[DFT-HSE06] Rb2NaRhCl6 (#164): calculated band gap = 3.41 eV
[r²SCAN+rVV10] Cs3TlIn2I6 (#12): volume per atom = 48.5 Å³ per atom
[r²SCAN shifted to the HSE06 gap] Cs3PtH5 (#127): long-wavelength refractive index = 1.83, electronic part of the relative permittivity (εel) = 3.35, optical constant n at 589 nm = 1.89, static electronic birefringence = 0.023, birefringence Δn at 589 nm = 0.018, νd = 18
[DFT-r2SCAN] CoNiP (#129): density of electronic states at εF = 0.14 per eV per atom
[DFT-r2SCAN] Y2RhIrAl4 (#38): unscreened free-electron (Drude) plasma energy = 4.01 eV, smallest principal Drude plasma energy ħω_p = 3.43 eV, lowest volume plasmon energy Ep = 15.70 eV, quasi-static Q_LSPR (−ε1/ε2) at 633 nm = 0.20, solar absorptivity of the opaque material = 43 %, daylight transmission at 10 nm thickness = 31 %
[DFT-HSE06] Sr4GeN4 (#15): calculated min. direct gap = 2.08 eV, calculated fundamental gap including spin–orbit effects = 1.98 eV
[r²SCAN+rVV10] Ca2BN (#12): Ca 3d PDOS at EF (states/eV/Ca atom) = 0.27, B 2p PDOS at EF (states/eV/B atom) = 0.19, N 2p PDOS at EF (states/eV/N atom) = 0.098
[r²SCAN shifted to the HSE06 gap] RbNaGeO3 (#33): n (E ∥ a, λ = 589 nm) = 1.67, b-axis refractive index at 589 nm = 1.69, n (E ∥ c, λ = 589 nm) = 1.65
[r²SCAN+rVV10 shifted to the HSE06 gap] CsReH2Cl8 (#2): RI at 589 nm (vibration direction 15° from b) = 1.65, 589 nm refractive index along an indicatrix axis inclined at 12° to a = 2.07, refractive index at 589 nm at 42° to the c axis = 2.19
[DFT-r2SCAN] Y2PdPt3Al4 (P-4m2): average Bader volume per Y atom = 15.6 Å3, average Bader volume per Pd atom = 23.6 Å3, average Bader volume per Pt atom = 33.2 Å3, average Bader volume per Al atom = 7.1 Å3
[DFT-r2SCAN] beta-UO2(SO4): 44 component of the elastic stiffness tensor in Voigt notation = 24.7 GPa, 55 component of the elastic stiffness tensor in Voigt notation = 31.4 GPa, 66 component of the elastic stiffness tensor in Voigt notation = 9.6 GPa, 15 component of the elastic stiffness tensor in Voigt notation = -1.4 GPa, 25 component of the elastic stiffness tensor in Voigt notation = 1.1 GPa, 35 component of the elastic stiffness tensor in Voigt notation = -6.3 GPa
[DFT-r2SCAN] ScMg3Pt4 (#51): imaginary dielectric function ε2 (interband only) at 3 eV = 8.6, imaginary dielectric function ε2 (interband only) at 5 eV = 7.0
[r²SCAN+rVV10] C12H12Cl2CuN4O10 (#2): average Bader volume per Cu atom = 10.4 Å3, average Bader volume per C atom = 9.6 Å3, average Bader volume per O atom = 16.8 Å3, average Bader volume per N atom = 14.2 Å3, average Bader volume per H atom = 4.9 Å3, average Bader volume per Cl atom = 5.5 Å3
[DFT-r2SCAN] NiAuZn6 (#123): real permittivity ε′ at 633 nm = -13, imaginary part of the dielectric function at 633 nm = 21
[DFT-r2SCAN] ScPd6Sb2 (#12): spectral reflectance R(λ) at 450 nm = 47 %, spectral reflectance R(λ) at 550 nm = 47 %, spectral reflectance R(λ) at 633 nm = 51 %, spectral reflectance R(λ) at 650 nm = 52 %
[DFT-r2SCAN] ZrNi2Si2 (#129): principal component of the electric field gradient at the zirconium site = 3.32 ×10²¹ V/m², asymmetry parameter of the electric field gradient at Zr = 0.00, magnitude of the Zr quadrupole coupling constant = 14.1 MHz, max. NQR freq. (Zr) = 4.24 MHz